With WC, we obtain for rhombohedral Sc3Pd4Ag in R-3m a density of states N(E) averaged over approximately E_F ± 0.4 eV of 0.606 states/eV per atom.
With r²SCAN, we obtain for a neutral copper-on-manganese antisite (Cu_Mn) in cubic MnCu3Te4 in P-43m (32-atom supercell) a density of states N(E) averaged over approximately E_F ± 0.4 eV of 0.595 states/eV per atom, a spin polarization near the Fermi level of 11.94 % and a largest local spin magnetic moment μ_spin of 3.909 μB.
With r²SCAN+rVV10, we obtain for Pt substituting for Hf in 1T-HfTe2 in P-3m1 (1 in 9) a density of states N(E) averaged over approximately E_F ± 0.4 eV of 0.226 states/eV per atom.
Calculations on a neutral germanium vacancy defect (Vac_Ge) (5-fold site) in tetragonal LaIr2Ge2 in P4/nmm (30-atom supercell) with GGA-PBEsol yield a density of states N(E) averaged over approximately E_F ± 0.4 eV of 0.566 states/eV per atom.
With HSE, we obtain for rhombohedral Sr3Ag2 in R-3 a density of states N(E) averaged over approximately E_F ± 0.4 eV of 0.624 states/eV per atom.
With MN15-L, we obtain for tetragonal Fe2PtAl3 in P4/mmm a density of states N(E) averaged over approximately E_F ± 0.4 eV of 0.671 states/eV per atom, a spin polarization near the Fermi level of -57.37 % and a largest local spin magnetic moment μ_spin of 2.273 μB.
Calculations on nickel at the platinum position (Ni_Pt) in tetragonal Ir3Pt in I4/mmm (1-in-8 replacement) with HSE yield a density of states N(E) averaged over approximately E_F ± 0.4 eV of 0.793 states/eV per atom.
With HSE, we obtain for monoclinic Sc4O in C2/c a density of states N(E) averaged over approximately E_F ± 0.4 eV of 1.063 states/eV per atom.
Calculations on zirconium at the niobium position (Zr_Nb) in MAX-phase Nb2GaC (1-in-16 replacement) with BEEF-vdW yield a density of states N(E) averaged over approximately E_F ± 0.4 eV of 0.409 states/eV per atom.
With WC, we obtain for monoclinic LaSc2Rh9 in C2/m a density of states N(E) averaged over approximately E_F ± 0.4 eV of 1.032 states/eV per atom.
With HSE, we obtain for phosphorus at the tellurium position (P_Te) (site 1 of 2) in cubic Pd13Te3 in Fd-3m (1-in-6 replacement) a density of states N(E) averaged over approximately E_F ± 0.4 eV of 0.413 states/eV per atom.
With LDA+SOC, we obtain for a neutral plutonium-on-aluminum antisite (Pu_Al) in AuCu3-type PuAl3 (32-atom supercell) (remark: not the ground state) a density of states N(E) averaged over approximately E_F ± 0.4 eV of 1.501 states/eV per atom, a cell spin magnetic moment of 37.75 μB, a largest local spin magnetic moment μ_spin of 4.237 μB and a maximum absolute m_orb over all atomic sites of 2.388 μB.
With LDA (VWN), we obtain for iridium at the platinum position (Ir_Pt) (site 1 of 2) in tetragonal Co4Pt3Pd in P4/mmm (8.33% Ir-doped) a density of states N(E) averaged over approximately E_F ± 0.4 eV of 1.291 states/eV per atom, a spin polarization near the Fermi level of -46.91 %, a cell spin magnetic moment of 34.52 μB and a largest local spin magnetic moment μ_spin of 1.853 μB.
Calculations on Co4Pt3Mn2 in C2/m with HSE yield a density of states N(E) averaged over approximately E_F ± 0.4 eV of 0.318 states/eV per atom, a spin polarization near the Fermi level of -31.07 % and a largest local spin magnetic moment μ_spin of 3.965 μB.
Calculations on monoclinic Zr2Pt2S3Se5 in Pm with rev-vdW-DF2 yield a density of states N(E) averaged over approximately E_F ± 0.4 eV of 0.147 states/eV per atom.
With r²SCAN+D3(BJ)-ATM, we obtain for monoclinic Sc6SnGeS4 in C2/m a density of states N(E) averaged over approximately E_F ± 0.4 eV of 0.504 states/eV per atom.
With r²SCAN, we obtain for Ti substituting for Ir (site 1 of 2) in TaIr in Pmma (1 in 12) a density of states N(E) averaged over approximately E_F ± 0.4 eV of 0.751 states/eV per atom.
With v2-sregTM, we obtain for bromine at the tellurium position (Br_Te) (3-fold site) in hexagonal Sb2Te (1-in-12 replacement) a density of states N(E) averaged over approximately E_F ± 0.4 eV of 0.308 states/eV per atom.
Calculations on silver at the palladium position (Ag_Pd) in tetragonal YPdAl5 in P4/mmm (1-in-4 replacement) with r²SCAN+SOC yield a density of states N(E) averaged over approximately E_F ± 0.4 eV of 0.295 states/eV per atom.
With GGA-PBEsol, we obtain for Y2CuO4 in I4/mmm a density of states N(E) averaged over approximately E_F ± 0.4 eV of 0.114 states/eV per atom.
Calculations on orthorhombic Ti6CrGa5 in Immm with LDA yield a density of states N(E) averaged over approximately E_F ± 0.4 eV of 0.813 states/eV per atom.
With BEEF-vdW, we obtain for monoclinic HfRuGe in Cc a density of states N(E) averaged over approximately E_F ± 0.4 eV of 0.387 states/eV per atom.
Calculations on a neutral copper vacancy defect (Vac_Cu) (next to 4 Cu, 4 Pd and 4 Pt) in tetragonal Pt2PdCu3 in P4/mmm (54-atom supercell) with GGA-PBEsol yield a density of states N(E) averaged over approximately E_F ± 0.4 eV of 1.087 states/eV per atom.
Calculations on a neutral cobalt vacancy defect (Vac_Co) (next to 6 Co, 2 Ru and 4 Ta) in tetragonal Ta2Ru3Co3 in P4mm (32-atom supercell) with GGA-PBEsol yield a density of states N(E) averaged over approximately E_F ± 0.4 eV of 1.141 states/eV per atom.